DFT results

With r²SCAN, we obtain for IrLa2NaO6 in P21/c a ρ of 7.32 g/cc, an energy above the lowest-energy combination of other phases of -24 meV per atom and a cohesive energy of 5.82 eV per atom.

Calculations on AlFe6Ga2 in Cm with r²SCAN yield a ρ of 7.45 g/cc, an energy above the lowest-energy combination of other phases of 16 meV per atom, a cohesive energy of 4.28 eV per atom and a Fermi-level density of states of 0.37 per eV per atom.

With r²SCAN, we obtain for AlNbRu2 in Fm-3m a ρ of 9.18 g/cc, an energy above the lowest-energy combination of other phases of -185 meV per atom, a cohesive energy of 6.40 eV per atom and a Fermi-level density of states of 0.04 per eV per atom.

Calculations on YNiRuGe2 in I-4m2 with r²SCAN yield a ρ of 7.84 g/cc, an energy above the lowest-energy combination of other phases of 26 meV per atom, a cohesive energy of 5.25 eV per atom and a Fermi-level density of states of 0.45 per eV per atom.

Calculations on BiS6Sb3 in P21/m with r²SCAN+rVV10 yield a ρ of 5.10 g/cc, an energy above the lowest-energy combination of other phases of 22 meV per atom and a cohesive energy of 3.27 eV per atom.

Calculations on FSSc in Cmcm with r²SCAN yield a ρ of 3.13 g/cc, an energy above the lowest-energy combination of other phases of 48 meV per atom and a cohesive energy of 5.68 eV per atom.

With r²SCAN, we obtain for pyrite-type O2Zn a ρ of 5.59 g/cc and a cohesive energy of 3.27 eV per atom. When O2Zn (Pa-3) is measured, the density is 5.5 g/cm³ (298 K).

With r²SCAN, we obtain for IrZnZr2 in P21/m a ρ of 9.75 g/cc, an energy above the lowest-energy combination of other phases of -15 meV per atom, a cohesive energy of 5.69 eV per atom and a Fermi-level density of states of 0.44 per eV per atom.

With r²SCAN, we obtain for MAX-phase GaNTi2 a ρ of 5.78 g/cc, a cohesive energy of 5.57 eV per atom and a Fermi-level density of states of 0.407 per eV per atom. When it is measured, the density is 5.75 g/cm³ (theoretical density from lattice parameters).

Calculations on Mg2HgSe3 in Cmc21 with r²SCAN+rVV10 yield a ρ of 4.99 g/cc, an energy above the lowest-energy combination of other phases of 32 meV per atom and a cohesive energy of 3.11 eV per atom.

With r²SCAN, we obtain for Ir3Ge in I4/mcm a ρ of 18.89 g/cc, an energy above the lowest-energy combination of other phases of 71 meV per atom, a cohesive energy of 6.41 eV per atom and a Fermi-level density of states of 0.58 per eV per atom.

Calculations on GeNb5 in Cmmm with BEEF-vdW yield a ρ of 8.41 g/cc, an energy above the lowest-energy combination of other phases of 65 meV per atom and a Fermi-level density of states of 0.82 per eV per atom.

Calculations on C3Nb2Ti in P-3m1 with r²SCAN yield a ρ of 6.85 g/cc, an energy above the lowest-energy combination of other phases of 9 meV per atom, a cohesive energy of 7.49 eV per atom and a Fermi-level density of states of 0.31 per eV per atom.

Calculations on NiO6PbSr3 in R-3c with r²SCAN yield a ρ of 6.42 g/cc, an energy above the lowest-energy combination of other phases of 115 meV per atom and a cohesive energy of 4.81 eV per atom.

With r²SCAN, we obtain for Cu4MgY in F-43m a ρ of 6.62 g/cc, an energy above the lowest-energy combination of other phases of -36 meV per atom, a cohesive energy of 3.80 eV per atom and a Fermi-level density of states of 0.39 per eV per atom.

Calculations on Cs2Te4Zn3 in Ibam with r²SCAN yield a ρ of 5.10 g/cc, an energy above the lowest-energy combination of other phases of -15 meV per atom and a cohesive energy of 2.52 eV per atom.